DFT results

crystal	space group	system	theory	remark	result
β-Si3N4	P63/m	C-O pair (C_{N}–O_{i}), charge +2, spin 1/2, on the N site with 3 Si at a mean 1.73 Å, about C1 symmetry, nucleus: N with 3 Si at 1.70 to 1.77 Å, 2.87 Å from the atom with the most spin	HSE06	-	site-projected net spin of p character (PAW sphere) 0.022 electrons
silicon (111), monolayer hydrogen-terminated (one H per top Si atom), after 2.6 H per nm² are replaced by bromine	-	removal of one surface atom as SiBr2(g), 1.15 nm² cell	RPBE//r²SCAN+rVV10	not checked against measurements; an upper bound	energy cost of removal at the easiest site found, with any ligands abstracted from the surface 5.32 eV
amorphous SiO2 with 4.1 OH per nm²	-	band of the O-H stretch of hydrogen-bonded OH bonded to Si (the higher in wavenumber of 2 such; one mode per cell) at the reacting site before the step O-H* + O-SiCl3* → (O)2SiCl2* + HCl (earlier: SiCl4 binds at O-H and loses Cl as HCl), 1.5 nm² cell	rev-vdW-DF2	such values missed their lab check in r2SCAN+rVV10; one small patch, and a learned potential made the glass	band position (harmonic approximation) 3590 cm⁻¹
pair of bare Mo(110) and, as its reference, amorphous SiO2 with 4.1 OH/nm²	-	initial uptake of TaCl5 after the inhibitor aniline (100 Pa; a full layer wherever it stays), precursor at 10 Pa	transition-state theory on rev-vdW-DF2//r²SCAN+rVV10 (no better than guessing on published processes)	this method missed its lab check on sticking probabilities; first steps on ideal surfaces, not a film's selectivity; one patch of a glass that a learned potential made; the slab has a lower form; this approach missed its lab check on selectivity	log10 uptake rate on Mo(110) minus log10 uptake rate on SiO2 at 250 °C -7.8; log10 uptake rate on Mo(110) minus log10 uptake rate on SiO2 at 400 °C -6.6; log10 uptake rate on Mo(110) minus log10 uptake rate on SiO2 at 550 °C -5.8
aminated monoclinic HfO2(001), with 3.8 bridging NH2 and 3.8 bridging OH per nm²	-	etch step *Hf + *OH + HCl(g) + H2O(g) → *Hf-Cl + H2O(g) + H2O(g) (HCl turning OH into H2O, with H2O as the proton's relay), 1.06 nm² cell	r²SCAN+rVV10	the surface is metastable, as it has a lower form	transition-state Bader charge of the reacting Cl atom -0.62 e
(B, F) co-doped rutile TiO2 with 1 B replacing Ti and 1 F replacing O in 8 formula units	-	lowest arrangement found, stress-free, space group P1	DD-PBE0 on r²SCAN+rVV10 geometries	not checked against measurements	theoretical band gap Eg 3.63 eV
HfN	Fm-3m	W migration by the vacancy mechanism, on Hf's site, paired with a vacancy of Hf	HSE06 on r²SCAN geometries	not checked against measurements; a hybrid on so coarse a k-mesh is unreliable in a metal; activation energies built on it missed their lab check	3D migration barrier 4.47 eV; highest saddle-point energy for solute jumps, relative to the most stable solute–vacancy pair 4.47 eV
dissociative electron ionisation of an isolated BF(OH) molecule into B(OH)⁺, atomic fluorine and 2 outgoing electrons	-	-	r²SCAN-D4//ωB97X-D3(BJ)	not checked against measurements	thermochemical threshold at 0 K 14.78 eV
reaction Sc(MeCp)3* + H* → Sc(MeCp)2* + MeCpH* on Al/Sc-terminated Al3Sc(111)	-	MeCpH: 1-methylcyclopentadiene	harmonic transition-state theory on RPBE//rev-vdW-DF2	the saddle is only one stage's, and another may be higher; DFT didn't follow the whole path	log10 of the forward rate coefficient in s⁻¹ per surface site at 200 °C, for unit coverages of the reactants -2.0; log10 of the forward rate coefficient in s⁻¹ per surface site at 300 °C, for unit coverages of the reactants 0.6; log10 of the forward rate coefficient in s⁻¹ per surface site at 400 °C, for unit coverages of the reactants 2.5; log10 of the reverse rate constant in s⁻¹ at 300 °C, per site at unit coverages 7.4
3-layer stack of WSi2N4 in AbBcBbA CaAbAaC AbBcBbA stacking	-	sites lettered from the bottom, anions in capitals	rev-vdW-DF2	not checked against measurements	lattice constant set equal to that of the freestanding monolayer 2.909 angstrom; interlayer binding energy per unit area per interface 23.54 meV/Å²; electrostatic potential step Δφ across the slab (vacuum above minus below) 0.0 mV; P_2D (out of plane, positive upward) 0.000 pC/m
amorphous MoO3 with an OH density of 4.1 nm⁻², as a model of native Mo oxide	-	reaction O-H* + Ru(tmm)(CO)3 → O-Ru(CO)3(tmm·H)* (Ru(tmm)(CO)3 = tricarbonyl(trimethylenemethane)ruthenium) at a full inhibitor layer of (dimethylamino)trimethylsilane (bound by SiMe3(NMe2) + H* → SiC3H9* + C2H7N; 2.7 per nm²), 1.46 nm² cell, gas at 10 Pa	transition-state theory on HSE06-D3(BJ)//r²SCAN+rVV10	not checked against measurements; a higher saddle may lie on the way; a surface atom is drawn up, over an unknown barrier; an unconfirmed saddle; one patch of a glass that a learned potential made; the product can fall back, so it assumes a further step that takes 1 s; with estimated vibrations	log10 of the net rate per site in s⁻¹ at 150 °C, ignoring competing reactions -16.2; log10 of the net rate per site in s⁻¹ at 250 °C, ignoring competing reactions -15.6; log10 of the net rate per site in s⁻¹ at 350 °C, ignoring competing reactions -15.2
V_O + H near the interface of a-Al2O3 on a-InGaZnO4	-	0.2 Å into the amorphous InGaZnO4 from interface 1	r2SCAN	one site in one model; not checked against measurements	binding energy of H relative to a free H atom (positive if bound), charge state +1 before and after binding 3.50 eV